Computed values

* Ca3Se2S (Pm): PET-OMAD-S (machine-learned potential) volume per atom 28.1 A^3/atom
* Y4PdAl3 (Pmm2): DFT (r2SCAN) theoretical density 4.646 g cm⁻³, nearest-neighbor distance averaged over all atoms 2.893 Å, unit cell dimension a 3.856 Å, cell parameter along the b axis 4.428 Å, lattice constant c 11.36 Å, average of the 9 shortest interatomic distances from the Pd site 2.979 Å
* GeSc2S4 (I-4m2): optB88-vdW (remark: doubtful: it includes the strain energy of another functional's geometry) E_f -1.61 eV atom⁻¹
* Cd2Zn2S3Se (R3m): DFT (r2SCAN) calculated E_g 1.62 eV
* HfVIr6 (Fm-3m): SevenNet-0 (machine-learned potential) longitudinal wave speed c_L in a polycrystal 4.514 km s⁻¹, v_t (polycrystal) 1.962 km s⁻¹, elastic Debye temperature θ_D 267.9 K
* W2CrSe4Te2 (P3m1), pressurized to 6 GPa: evGW0@r2SCAN calculated E_g 0.61 eV
* CaAu3Ga (I4mm), same cell size and shape as SrAu3Ga: DFT (r2SCAN) (remark: doubtful: it relaxed to a cell whose proportions differ from the given one's by over 8%) DOS within ~0.2 eV of E_F 0.404 states/eV per atom
* Pb4Sn3S7 (Imm2): GAM (remark: doubtful: it includes the strain energy of another functional's geometry) E_f -0.35 eV atom⁻¹